First-principles data

adsorbate-free Pt(111), one impact of a neutral 14.3 eV Xe atom, θi = 45° from the normal, impact parameters b1 = 1.72 Å and b2 = 1.99 Å (both top-layer Pt), Ts = 0 K, depth = 0 at the topmost host atom, negative above | r2SCAN molecular dynamics (remark: one trajectory, not a mean) | projectile depth at 80.5 fs: -1.87 angstrom | projectile depth at 90.9 fs: -1.74 angstrom | projectile depth at 127.8 fs: -1.84 angstrom | projectile depth at 164.5 fs: -2.54 angstrom | projectile depth at 218 fs: -3.68 angstrom | projectile depth at 253.7 fs: -4.44 angstrom
adsorbate-free W(110), one impact of a neutral 50 eV Ar atom, 0° off-normal, 0 K slab, initial line of flight 0.87 Å from W in the top layer and 0.84 Å from W at z = 2.1 Å, depth z positive into the slab from the outermost host atom | r2SCAN molecular dynamics (remark: one trajectory, not a mean) | projectile depth at 24 fs: -0.91 angstrom | projectile depth at 30.2 fs: -0.76 angstrom | projectile depth at 44.3 fs: -1.35 angstrom | projectile depth at 56.2 fs: -2.47 angstrom | projectile depth at 62 fs: -3.03 angstrom | projectile depth at 73.5 fs: -4.16 angstrom